| Formula | Functional | Remark | Result |
|---|---|---|---|
| amorphous Si0.94Mg0.06O0.384N1.038 | r2SCAN with HSE06's shift | a learned potential made the glass | calculated optical gap E_opt from Tauc extrapolation 4.772 eV; RI at 633 nm 1.885 |
| amorphous Hf54Al27Si19 oxide | r2SCAN with HSE06's shift | a learned potential made the glass | calculated optical gap E_opt from Tauc extrapolation 5.849 eV; RI at 633 nm 1.861 |
| amorphous (Nb2O5)0.54(Ta2O5)0.46 | r2SCAN with HSE06's shift | a learned potential made the glass | calculated optical gap E_opt from Tauc extrapolation 4.167 eV; RI at 633 nm 2.121 |
| amorphous Al82Hf18 oxide | r2SCAN with HSE06's shift | a learned potential made the glass | calculated optical gap E_opt from Tauc extrapolation 5.844 eV; RI at 633 nm 1.762 |
| amorphous (Al2O3)0.527(ZnO)0.275(SiO2)0.198 | r2SCAN with HSE06's shift | a learned potential made the glass | calculated optical gap E_opt from Tauc extrapolation 4.687 eV; RI at 633 nm 1.674 |
| amorphous Ge30Se52S18 | r2SCAN with HSE06's shift | a learned potential made the glass; this method failed a lab check: Tauc gap, between like materials | calculated optical gap E_opt from Tauc extrapolation 1.716 eV |
| amorphous Si0.74Y0.26O0.609N0.841 | r2SCAN with HSE06's shift | a learned potential made the glass | calculated optical gap E_opt from Tauc extrapolation 4.502 eV; RI at 633 nm 1.946 |
| amorphous Ge35Sb34Se31 | r2SCAN with HSE06's shift | a learned potential made the glass; this method failed a lab check: Tauc gap, between like materials | calculated optical gap E_opt from Tauc extrapolation 0.406 eV |
| amorphous Ge26As39S35 | r2SCAN with HSE06's shift | a learned potential made the glass; this method failed a lab check: Tauc gap, between like materials | calculated optical gap E_opt from Tauc extrapolation 1.294 eV |
| amorphous Hf40Zr26Al18Ta16 oxide | r2SCAN with HSE06's shift | a learned potential made the glass | calculated optical gap E_opt from Tauc extrapolation 4.912 eV; RI at 633 nm 2.098 |
| amorphous (SiO2)0.45(Al2O3)0.183(HfO2)0.367 | r2SCAN with HSE06's shift | a learned potential made the glass | calculated optical gap E_opt from Tauc extrapolation 6.115 eV; RI at 633 nm 1.726 |
| amorphous Zr56La34Y10 oxide | r2SCAN with HSE06's shift | a learned potential made the glass | calculated optical gap E_opt from Tauc extrapolation 5.311 eV; RI at 633 nm 2.103 |